We ran scalar-relativistic LDA on an isolated pair of neutral As and Hg atoms (lowest electronic state found, relative to the separate atoms) (remark: not checked against measurements) and found that its interaction energy (0.8 Å apart) is 566.9 eV, its interaction energy (0.9 Å apart) is 349.7 eV, its interaction energy (1 Å apart) is 217.7 eV, its interaction energy (1.1 Å apart) is 135.6 eV, its interaction energy (1.2 Å apart) is 85.18 eV and its interaction energy (1.3 Å apart) is 53.87 eV.
When Pd<sub>2</sub>As [#36] (crystal structure from r2SCAN, cell edges a, c, b in order of increasing length) is calculated with r2SCAN + SOC + Boltzmann transport with a constant mean free path (remark: not checked against measurements), the transverse orbital magnetoresistance Δρ/ρ (averaged over three axes, with field times mean free path at 100 T nm) is 2.5 %, the transverse orbital magnetoresistance Δρ/ρ (averaged over three axes, with field times mean free path at 1000 T nm) is 79 %, the longitudinal orbital magnetoresistance Δρ/ρ (averaged over three axes, with field times mean free path at 100 T nm) is 1.1 % and the longitudinal orbital magnetoresistance Δρ/ρ (averaged over three axes, with field times mean free path at 1000 T nm) is 21 %.
When Ru<sub>2</sub>MgSc<sub>3</sub> [#123] is calculated with RPBE + Boltzmann transport (remark: the same calculation in r2SCAN missed its lab check), the phonon-limited resistivity at 673 K (along a) is 34.9 μΩ cm, the phonon-limited resistivity at 673 K (along c) is 23.9 μΩ cm and the phonon-limited resistivity at 673 K (averaged over directions) is 30.3 μΩ cm.
When *CH<sub>3</sub>C(CH<sub>3</sub>)N + *O → *CH<sub>3</sub>C(CH<sub>2</sub>)N + *OH on Mo(110) is calculated with r2SCAN+rVV10//rev-vdW-DF2 (remark: the same calculation in rev-vdW-DF2 missed its lab check), the activation barrier from the separately adsorbed reactants is 1.32 eV.
We ran ωB97M-V//ωB97X-D3(BJ) on gaseous B(CF3)3 (name: tris(trifluoromethyl)borane) and found that its change in the anion's energy on relaxing from the neutral's geometry is -0.48 eV.
When a stack of monoclinic HfO2(010) between TiN(001) electrodes with 3.7 more O per nm² (interface 2) is calculated with PBEsol (remark: one small model of the interface; the same calculation in HSE06 failed its lab check), the electron barrier from the Fermi level to the oxide's CBM is 1.47 eV.
We ran BEEF-vdW on rescaled rev-vdW-DF2 geometries on C migration toward the Si-terminated (111) face of CoSi<sub>2</sub> from below (carbon at 2.0 atoms per nm², moving from its lowest energy minimum at depths of 2.58 to 5.16 Å to its lowest at depths up to 2.58 Å) (remark: not checked against measurements; the thin clean slab is slightly more stable with its upper planes slid; a whole plane shifted sideways, so it may depend on the slab's size; metastable, as a structure with a displaced host atom lies lower; the saddle leads to a state with a displaced host atom) and found that its overall barrier (without zero-point energy) is 0.60 eV.
We ran PBE0-D3(BJ) on r2SCAN+rVV10 geometries on the reaction Si-F + H2O → Si-OH + HF of one molecule with one Si-F bond in fluorinated silica glass (SiOF) at 7 at.% F (simulated as Si<sub>36</sub>F<sub>8</sub>O<sub>68</sub>) (evaluated at one typical 1.58 Å bond, with the attacked Si centre forming one Si–F bond (1.58 Å) and three Si–O bonds (1.60, 1.61, 1.61 Å), and the displaced F linked to 1 Si) (remark: the same calculation in r2SCAN+rVV10 missed its lab check on reaction energies; the glass is a bond-switching model) and found that its reaction energy (from the free gas and the empty glass, with the by-product removed to the gas, negative if favourable) is 0.26 eV.
We ran ωB97M-V//r2SCAN+rVV10 on hexafluoroacetylacetone (enol) adsorbed on bare monoclinic ZrO2(-111) (coverage 0.75 per nm², reacted: split into C5HO2F6 (on Zr) and H (on O), 1 O-H bond opened) (remark: not checked against measurements; other products may be lower) and found that its reactive adsorption energy from the gas (negative if exothermic) is -2.96 eV.
When Sc on Ru's site at the top of the slip by 1/3[1-100] on (0001) in Ru [P63/mmc] is calculated with r2SCAN (remark: not checked against measurements; the reference site may not be converged), the segregation energy (on the site nearest the fault plane, negative if bound) is -0.722 eV and the change in the fault energy per 1% of sites (estimated for a dilute random solution) is -33.0 mJ/m².
When an In atom (in CH3In; bonded to C, and to Ta of the surface) of reacted InMe3 (split into CH3In (on Ta) and 2 × CH3 (on Ta)) on bare cubic TaN(100), distorted (coverage 0.65 per nm²) is calculated with RPBE ΔSCF on r2SCAN+rVV10 geometries (remark: its lab check passed, but had no case like this; the thin slab distorts; the surface is metastable, as it has a lower form; the slab is probably too thin, so it may be 0.4 eV off; its calibration, in a metal, may not carry over; other products may be lower), the core-level In 3d5/2 binding energy (from the Fermi level, calibrated to one measured line) is 445.06 eV.
When the reaction Ni(iPr-amd)2* → Ni(CH3CH(CH2)NC(CH3)NCH(CH3)CH3)(iPr-amd)* + H* on Al/Ni-terminated NiAl(110) (iPr-amd: N,N'-diisopropylacetamidinate) is calculated with harmonic transition-state theory on RPBE//rev-vdW-DF2, the log10 of the backward rate constant in s⁻¹ (300 °C, per site at unit coverages) is 1.2 and the log10 of the reaction probability per collision from the gas (300 °C) is -27.5.